Simulation summary

- Sc$_4$ZrN$_5$ [Immm]: r²SCAN unscreened free-electron (Drude) plasma energy 4.23 eV, smallest principal value of unscreened ħω_p 3.63 eV, lowest plasmon frequency 1.61 eV, interband transition threshold 0.46 eV, extent of the optically clear region above the plasmon energy 0.89 eV, total solar absorptance of an opaque surface 56 %
- Sr$_2$Ir [C2/m]: r²SCAN unscreened free-electron (Drude) plasma energy 2.69 eV, smallest principal value of unscreened ħω_p 2.20 eV, lowest plasmon frequency 7.11 eV, total solar absorptance of an opaque surface 53 %, T$_{lum}$ (film thickness 10 nm) 38 %, bandwidth of hyperbolic dispersion 0.00 eV
- Pt$_2$NiAl [P4/mmm]: r²SCAN unscreened free-electron (Drude) plasma energy 4.39 eV, smallest principal value of unscreened ħω_p 4.16 eV, lowest plasmon frequency 18.25 eV, plasmonic quality factor −ε$_1$/ε$_2$ at 633 nm 0.03, total solar absorptance of an opaque surface 38 %, T$_{lum}$ (film thickness 10 nm) 14 %
- Mg$_4$IrPdGe$_2$ [P-6m2]: r²SCAN unscreened free-electron (Drude) plasma energy 4.63 eV, smallest principal value of unscreened ħω_p 0.66 eV, lowest plasmon frequency 15.11 eV, total solar absorptance of an opaque surface 46 %, T$_{lum}$ (film thickness 10 nm) 30 %, bandwidth of hyperbolic dispersion 0.41 eV
- Zr$_3$Pd$_4$Ge$_4$ [Immm]: r²SCAN unscreened free-electron (Drude) plasma energy 1.88 eV, smallest principal value of unscreened ħω_p 1.15 eV, lowest plasmon frequency 16.67 eV, total solar absorptance of an opaque surface 47 %, T$_{lum}$ (film thickness 10 nm) 22 %, bandwidth of hyperbolic dispersion 0.00 eV
- AuZr6Te2 [P-62m]: r²SCAN unscreened free-electron (Drude) plasma energy 2.51 eV, smallest principal value of unscreened ħω_p 1.15 eV, lowest plasmon frequency 17.04 eV, total solar absorptance of an opaque surface 43 %, T$_{lum}$ (film thickness 10 nm) 23 %, bandwidth of hyperbolic dispersion 0.00 eV
- YNbRu$_2$ [P4/mmm]: r²SCAN unscreened free-electron (Drude) plasma energy 3.72 eV, smallest principal value of unscreened ħω_p 3.42 eV, lowest plasmon frequency 11.34 eV, total solar absorptance of an opaque surface 43 %, T$_{lum}$ (film thickness 10 nm) 14 %, bandwidth of hyperbolic dispersion 0.00 eV
- Ca$_2$MgCu$_3$ [P6$_3$/mmc]: r²SCAN unscreened free-electron (Drude) plasma energy 4.89 eV, lowest plasmon frequency 10.65 eV, plasmonic quality factor −ε$_1$/ε$_2$ at 633 nm 2.4, total solar absorptance of an opaque surface 22 %, T$_{lum}$ (film thickness 10 nm) 51 %, bandwidth of hyperbolic dispersion 0.00 eV
- TiTa$_5$W$_6$ [Immm]: r²SCAN unscreened free-electron (Drude) plasma energy 7.00 eV, smallest principal value of unscreened ħω_p 6.61 eV, lowest plasmon frequency 23.92 eV, plasmonic quality factor −ε$_1$/ε$_2$ at 633 nm 0.15, total solar absorptance of an opaque surface 35 %, T$_{lum}$ (film thickness 10 nm) 29 %
- BaNiIn$_3$ [I4mm]: r²SCAN unscreened free-electron (Drude) plasma energy 4.62 eV, smallest principal value of unscreened ħω_p 4.27 eV, lowest plasmon frequency 10.79 eV, plasmonic quality factor −ε$_1$/ε$_2$ at 633 nm 0.19, total solar absorptance of an opaque surface 40 %, T$_{lum}$ (film thickness 10 nm) 30 %
- PdInGe [F-43m]: r²SCAN unscreened free-electron (Drude) plasma energy 6.85 eV, lowest plasmon frequency 13.37 eV, total solar absorptance of an opaque surface 34 %, T$_{lum}$ (film thickness 10 nm) 15 %, absorptive part ε$_2$ of the interband dielectric function averaged from 800 to 2500 nm 15
- SrYPt$_4$Si$_4$ [P4mm]: r²SCAN unscreened free-electron (Drude) plasma energy 4.74 eV, smallest principal value of unscreened ħω_p 2.08 eV, lowest plasmon frequency 17.28 eV, plasmonic quality factor −ε$_1$/ε$_2$ at 633 nm 0.57, total solar absorptance of an opaque surface 39 %, T$_{lum}$ (film thickness 10 nm) 41 %
- MgTi3N [Cmcm]: r²SCAN unscreened free-electron (Drude) plasma energy 2.69 eV, smallest principal value of unscreened ħω_p 2.04 eV, lowest plasmon frequency 14.54 eV, plasmonic quality factor −ε$_1$/ε$_2$ at 633 nm 0.07, total solar absorptance of an opaque surface 45 %, T$_{lum}$ (film thickness 10 nm) 26 %
- HfZrS [C2/m]: r²SCAN unscreened free-electron (Drude) plasma energy 3.22 eV, smallest principal value of unscreened ħω_p 2.73 eV, lowest plasmon frequency 19.66 eV, total solar absorptance of an opaque surface 47 %, T$_{lum}$ (film thickness 10 nm) 23 %, bandwidth of hyperbolic dispersion 0.00 eV
- CuAu$_3$Zn [C2/c]: r²SCAN unscreened free-electron (Drude) plasma energy 8.24 eV, smallest principal value of unscreened ħω_p 7.55 eV, plasmonic quality factor −ε$_1$/ε$_2$ at 633 nm 3.8, total solar absorptance of an opaque surface 19 %, T$_{lum}$ (film thickness 10 nm) 51 %, bandwidth of hyperbolic dispersion 0.00 eV
- YZrSb$_2$ [R-3m]: r²SCAN+rVV10 unscreened free-electron (Drude) plasma energy 4.02 eV, smallest principal value of unscreened ħω_p 3.81 eV, lowest plasmon frequency 15.87 eV, total solar absorptance of an opaque surface 55 %, T$_{lum}$ (film thickness 10 nm) 34 %, bandwidth of hyperbolic dispersion 0.00 eV
- CaLaMg$_2$ [P4/mmm]: r²SCAN unscreened free-electron (Drude) plasma energy 3.41 eV, smallest principal value of unscreened ħω_p 2.95 eV, lowest plasmon frequency 10.11 eV, plasmonic quality factor −ε$_1$/ε$_2$ at 633 nm 0.54, total solar absorptance of an opaque surface 38 %, T$_{lum}$ (film thickness 10 nm) 32 %
- NbTcSi [P-62m]: r²SCAN unscreened free-electron (Drude) plasma energy 2.76 eV, smallest principal value of unscreened ħω_p 2.18 eV, lowest plasmon frequency 21.99 eV, total solar absorptance of an opaque surface 44 %, T$_{lum}$ (film thickness 10 nm) 14 %, bandwidth of hyperbolic dispersion 0.00 eV
- Nb$_2$NiZn [P4/mmm]: r²SCAN unscreened free-electron (Drude) plasma energy 5.87 eV, smallest principal value of unscreened ħω_p 4.31 eV, lowest plasmon frequency 15.99 eV, total solar absorptance of an opaque surface 38 %, T$_{lum}$ (film thickness 10 nm) 22 %, bandwidth of hyperbolic dispersion 0.00 eV
- Chevrel LiMo$_6$Se$_8$: r²SCAN unscreened free-electron (Drude) plasma energy 1.42 eV, smallest principal value of unscreened ħω_p 1.24 eV, lowest plasmon frequency 21.76 eV, total solar absorptance of an opaque surface 63 %, T$_{lum}$ (film thickness 10 nm) 33 %, bandwidth of hyperbolic dispersion 0.00 eV
- ThCr2Si2-type LaNi$_2$As$_2$: r²SCAN unscreened free-electron (Drude) plasma energy 4.18 eV, smallest principal value of unscreened ħω_p 3.98 eV, lowest plasmon frequency 16.08 eV, plasmonic quality factor −ε$_1$/ε$_2$ at 633 nm 0.07, total solar absorptance of an opaque surface 45 %, T$_{lum}$ (film thickness 10 nm) 37 %
- La3Ga2Si2 [C2/m]: r²SCAN unscreened free-electron (Drude) plasma energy 2.38 eV, smallest principal value of unscreened ħω_p 2.08 eV, lowest plasmon frequency 13.11 eV, total solar absorptance of an opaque surface 48 %, T$_{lum}$ (film thickness 10 nm) 24 %, bandwidth of hyperbolic dispersion 0.00 eV
- Sc$_2$HfGe$_2$ [P4/mbm]: r²SCAN unscreened free-electron (Drude) plasma energy 2.85 eV, smallest principal value of unscreened ħω_p 2.46 eV, lowest plasmon frequency 16.36 eV, total solar absorptance of an opaque surface 50 %, T$_{lum}$ (film thickness 10 nm) 30 %, bandwidth of hyperbolic dispersion 0.00 eV
- Nb$_5$Ru$_6$Sn [Immm]: r²SCAN unscreened free-electron (Drude) plasma energy 3.15 eV, smallest principal value of unscreened ħω_p 2.44 eV, lowest plasmon frequency 15.37 eV, total solar absorptance of an opaque surface 40 %, T$_{lum}$ (film thickness 10 nm) 12 %, bandwidth of hyperbolic dispersion 0.00 eV